compound  system  functional  remark  result
gaseous Ga(SMe)3  name: tris(methanethiolato)gallium  ωB97M-V without VV10//ωB97X-D3(BJ)  -  dipole moment 0.03 D
gaseous BMe2(CF3)  -  PBE0-D3(BJ)  -  dipole moment 2.65 D; HOMO energy -9.21 eV; calculated HOMO-LUMO gap 7.80 eV; zero-point energy 238.8 kJ/mol; standard entropy at 298 K 385 J/(mol K); harmonic wavenumber of the strongest infrared band 1145 cm-1
gaseous Rh(CO)(PMe3)  name: carbonyl(trimethylphosphine)rhodium  ωB97M-V without VV10//ωB97X-D3(BJ)  -  dipole moment 4.96 D
isolated neutral Sb–I atom pair  lowest electronic state found, positive if the I end is positive  scalar-relativistic r2SCAN  -  dipole moment (2.4 Å apart) -0.07 D
gaseous BH2(OH)  -  PBE0-D3(BJ)  -  dipole moment 1.53 D; HOMO energy -8.88 eV; calculated HOMO-LUMO gap 8.33 eV; zero-point energy 93.1 kJ/mol; standard entropy at 298 K 230 J/(mol K); harmonic wavenumber of the strongest infrared band 2657 cm-1
gaseous Ga(CF3)3  name: tris(trifluoromethyl)gallium  ωB97M-V without VV10//ωB97X-D3(BJ)  -  dipole moment 0.05 D
gaseous Ru(CO)5  -  PBE0-D3(BJ)  -  dipole moment 0.00 D; HOMO energy -7.12 eV; calculated HOMO-LUMO gap 5.68 eV; zero-point energy 108.5 kJ/mol; standard entropy at 298 K 442 J/(mol K)
gaseous Ru(C9H11O)(C5H5) (C9H11O has SMILES CCCC([O-])=C1C=CC=C1)  from the crystal with space group P212121, 4 formula units per primitive cell, hypothetical packing copied from the Fe analogue  rev-vdW-DF2  -  dipole moment 3.38 D; mean Ru-C bond length 2.184 Å
gaseous W(HCOO)Cl5  -  ωB97X-D3(BJ)  -  dipole moment 0.98 D
gaseous AsCl2(NHMe)  name: dichloro(methylamino)arsine  ωB97M-V without VV10//ωB97X-D3(BJ)  -  dipole moment 2.88 D
gaseous AlH2(OH)  -  PBE0-D3(BJ)  -  dipole moment 1.20 D; HOMO energy -8.39 eV; calculated HOMO-LUMO gap 7.33 eV; zero-point energy 69.9 kJ/mol; standard entropy at 298 K 253 J/(mol K); harmonic wavenumber of the strongest infrared band 617 cm-1
gaseous Ir(dmap)3  dmap: 1-dimethylamino-2-propoxo  PBE0-D3(BJ)  -  dipole moment 6.95 D; HOMO energy -4.51 eV; calculated HOMO-LUMO gap 4.08 eV; zero-point energy 1373.7 kJ/mol; standard entropy at 298 K 674 J/(mol K); harmonic wavenumber of the strongest infrared band 3030 cm-1
gaseous Ga(acac)  acac: acetylacetonato  PBE0-D3(BJ)  -  dipole moment 3.03 D; HOMO energy -6.50 eV; calculated HOMO-LUMO gap 5.07 eV; zero-point energy 294.2 kJ/mol; standard entropy at 298 K 397 J/(mol K); harmonic wavenumber of the strongest infrared band 1643 cm-1
gaseous PH2(SH)  name: (sulfanyl)phosphine  ωB97M-V without VV10//ωB97X-D3(BJ)  -  dipole moment 0.54 D
gaseous Zr(C17H33N2Si2)(Me) (C17H33N2Si2 has SMILES CC(C)(C)[N-][Si](C)(C)c1cc[c-]([Si](C)(C)[N-]C(C)(C)C)c1)  from the crystal with space group P21/c, 4 formula units per primitive cell  rev-vdW-DF2  -  dipole moment 1.83 D; mean Zr-N bond length 2.129 Å; mean Zr-C bond length 2.441 Å
isolated neutral O–Ti atom pair  lowest electronic state found, positive if the Ti end is positive  scalar-relativistic r2SCAN  -  dipole moment (0.9 Å apart) -3.21 D; dipole moment (1 Å apart) -2.45 D; dipole moment (1.1 Å apart) -1.39 D; dipole moment (1.2 Å apart) -0.26 D; dipole moment (1.3 Å apart) 0.81 D; dipole moment (1.4 Å apart) 1.78 D
gaseous Mo(CF3)F5  -  PBE0-D3(BJ)  -  dipole moment 0.09 D; HOMO energy -9.77 eV; calculated HOMO-LUMO gap 4.52 eV; zero-point energy 71.0 kJ/mol; standard entropy at 298 K 427 J/(mol K); harmonic wavenumber of the strongest infrared band 1106 cm-1
gaseous ReCl4  -  PBE0-D3(BJ)  a ground state's spin is unsure  dipole moment 0.00 D; HOMO energy -6.97 eV; calculated HOMO-LUMO gap 3.18 eV; zero-point energy 12.5 kJ/mol; standard entropy at 298 K 388 J/(mol K); harmonic wavenumber of the strongest infrared band 383 cm-1
isolated neutral B–Pd atom pair  lowest electronic state found, positive if the Pd end is positive  scalar-relativistic r2SCAN  -  dipole moment (0.4 Å apart) -1.10 D; dipole moment (0.45 Å apart) -1.50 D; dipole moment (0.5 Å apart) -1.79 D; dipole moment (0.6 Å apart) -2.42 D; dipole moment (0.7 Å apart) -3.53 D; dipole moment (0.8 Å apart) -0.63 D
an isolated pair of neutral P and Xe atoms  lowest electronic state found, positive if the Xe end is positive  scalar-relativistic r2SCAN  -  dipole moment (2 Å apart) 3.52 D; dipole moment (2.2 Å apart) 3.51 D; dipole moment (2.4 Å apart) 3.34 D; dipole moment (2.6 Å apart) 1.63 D; dipole moment (2.8 Å apart) 1.27 D; dipole moment (3 Å apart) 0.91 D
gaseous Co(hfac)3  hfac: hexafluoroacetylacetonato  PBE0-D3(BJ)  -  dipole moment 0.02 D; HOMO energy -8.31 eV; calculated HOMO-LUMO gap 5.01 eV; zero-point energy 542.5 kJ/mol; standard entropy at 298 K 911 J/(mol K); harmonic wavenumber of the strongest infrared band 1246 cm-1
gaseous ScCp2(SiMe3)  -  PBE0-D3(BJ)  -  dipole moment 3.07 D; HOMO energy -5.26 eV; calculated HOMO-LUMO gap 3.71 eV; zero-point energy 733.4 kJ/mol; standard entropy at 298 K 568 J/(mol K); harmonic wavenumber of the strongest infrared band 811 cm-1
gaseous RuH(OSi(CH3)(OSiH3)2)(C2H5)Cp(CO)  -  ωB97X-D3(BJ)  a species has a lower, rearranged form  dipole moment 5.40 D
gaseous Fe(CO)3(NH3)  name: amminetricarbonyliron  ωB97M-V without VV10//ωB97X-D3(BJ)  -  dipole moment 6.76 D
isolated neutral S–Co atom pair  lowest electronic state found, positive if the Co end is positive  scalar-relativistic r2SCAN  -  dipole moment (1.1 Å apart) 0.86 D; dipole moment (1.2 Å apart) 1.28 D; dipole moment (1.3 Å apart) 1.66 D; dipole moment (1.4 Å apart) 2.03 D; dipole moment (1.5 Å apart) 2.38 D; dipole moment (1.6 Å apart) 2.77 D
gaseous SiBr2  -  PBE0-D3(BJ)  -  dipole moment 0.83 D; HOMO energy -7.54 eV; calculated HOMO-LUMO gap 4.48 eV; zero-point energy 5.6 kJ/mol; standard entropy at 298 K 305 J/(mol K); harmonic wavenumber of the strongest infrared band 406 cm-1
gaseous Ti(NMe2)(OiPr)3  -  PBE0-D3(BJ)  -  dipole moment 0.85 D; HOMO energy -6.13 eV; calculated HOMO-LUMO gap 5.65 eV; zero-point energy 988.2 kJ/mol; standard entropy at 298 K 678 J/(mol K); harmonic wavenumber of the strongest infrared band 1177 cm-1
gaseous MoBr(CO)  name: bromo(carbonyl)molybdenum  ωB97M-V without VV10//ωB97X-D3(BJ)  -  dipole moment 3.63 D
isolated neutral Ne–Rh atom pair  lowest electronic state found, positive if the Rh end is positive  scalar-relativistic r2SCAN  -  dipole moment (0.5 Å apart) 0.46 D; dipole moment (0.6 Å apart) 0.26 D; dipole moment (0.7 Å apart) -1.31 D; dipole moment (0.8 Å apart) -2.54 D; dipole moment (0.9 Å apart) -3.33 D; dipole moment (1 Å apart) -3.55 D
gaseous InH3(SMe2)  -  PBE0-D3(BJ)  -  dipole moment 4.12 D; HOMO energy -7.43 eV; calculated HOMO-LUMO gap 6.97 eV; zero-point energy 249.4 kJ/mol; standard entropy at 298 K 384 J/(mol K); harmonic wavenumber of the strongest infrared band 1780 cm-1
gaseous GaMe(NMe2)  name: (dimethylamido)(methyl)gallium  ωB97M-V without VV10//ωB97X-D3(BJ)  -  dipole moment 0.41 D
gaseous AlH2(EtCp)  -  PBE0-D3(BJ)  -  dipole moment 1.92 D; HOMO energy -6.31 eV; calculated HOMO-LUMO gap 6.07 eV; zero-point energy 403.8 kJ/mol; standard entropy at 298 K 388 J/(mol K)